Computed values

manganese(II) bromide, isolated sheet, biaxial in-plane strain ε = +1%
functional: DFT (r2SCAN)
conduction band minimum below the vacuum level: 3.86 eV

GaInSe3, sheet
functional: hybrid DFT (HSE06)
calculated bandgap: 0.57 eV